When the neutral Se vacancy (VSe) (site 1 of 2) in Pb$_7$SSe$_4$Te$_2$ [C2/m, no. 12] (42-atom supercell) is calculated with r2SCANh, the calculated largest eigenvalue gap in the neighborhood of the Fermi level is 1.063 eV and the calculated occupied-unoccupied gap is 1.063 eV.
When neutral antisite Li on the Zr sublattice (LiZr) in ZrLi$_2$Rb$_2$Te$_4$ [C2, no. 5] (36-atom supercell) is calculated with vdW-DF-cx (remark: doubtful: the moment doesn't fit the electron count, so bands are partly filled on this k-mesh), the calculated largest eigenvalue gap in the neighborhood of the Fermi level is 1.149 eV and the calculated occupied-unoccupied gap is 0.000 eV.
When C substituting for Ge in GeSi5 [P2] (1 in 8) is calculated with HISS (remark: doubtful: the cell isn't fully relaxed), the calculated largest eigenvalue gap in the neighborhood of the Fermi level is 1.264 eV and the calculated occupied-unoccupied gap is 1.264 eV.
We ran DD-r2SCANH on CaCsI$_3$ [R$\bar{3}$c, no. 167] and found that its calculated largest eigenvalue gap in the neighborhood of the Fermi level is 6.281 eV and its calculated occupied-unoccupied gap is 6.281 eV.
Experimentally, undoped ZnSnO3 (R3c) has a band gap of 3.4 eV. We ran r2SCAN on Be substituting for Sn in LiNbO3-type ZnSnO3 [R3c] (1 in 8) and found that its calculated largest eigenvalue gap in the neighborhood of the Fermi level is 2.020 eV and its calculated occupied-unoccupied gap is 0.193 eV.
When LiNO3 [C2/c] is calculated with PBE0@PBE, the calculated largest eigenvalue gap in the neighborhood of the Fermi level is 6.019 eV and the calculated occupied-unoccupied gap is 6.019 eV.
In experiments on undoped V2ZrO7 (Pa-3), the optical gap is 2.05 eV (ceramic, 298 K, UV-vis absorption). When Pt substituting for Zr (Pt$_\text{Zr}$) in cubic V$_2$ZrO$_7$ [Pa$\bar{3}$, no. 205] (substitution level 1/4) is calculated with r2SCAN+D3(BJ), the calculated largest eigenvalue gap in the neighborhood of the Fermi level is 2.003 eV and the calculated occupied-unoccupied gap is 2.003 eV.
We ran DD-RSH-CAM on BaP$_2$O$_4$H$_4$ [Ccce, no. 68] and found that its calculated largest eigenvalue gap in the neighborhood of the Fermi level is 8.909 eV and its calculated occupied-unoccupied gap is 8.909 eV.
When layered hexagonal MoMgN$_2$ is calculated with AM05, the calculated largest eigenvalue gap in the neighborhood of the Fermi level is 0.745 eV and the calculated occupied-unoccupied gap is 0.745 eV.
When an Ag dopant on a Pt site in orthorhombic AlBiPt2Zr2 [#43] (1 of 8 replaced) is calculated with HSE06 (remark: doubtful: the k-mesh, or the interpolation on it, may be too coarse), the calculated largest eigenvalue gap in the neighborhood of the Fermi level is 1.047 eV.
When CuInHfSe4 [Imma] is calculated with B3LYP, the calculated largest eigenvalue gap in the neighborhood of the Fermi level is 1.232 eV and the calculated occupied-unoccupied gap is 1.232 eV.
When In substituting for Zn (InZn) in Zn$_2$CaRb$_2$S$_4$ [C2/m, no. 12] (substitution level 1/8) is calculated with HSE12, the calculated largest eigenvalue gap in the neighborhood of the Fermi level is 1.935 eV, the calculated occupied-unoccupied gap is 1.057 eV, the total spin magnetic moment of the cell is 1 Bohr magnetons and the largest single-site spin moment (m$_{max}$) is 0.273 Bohr magnetons.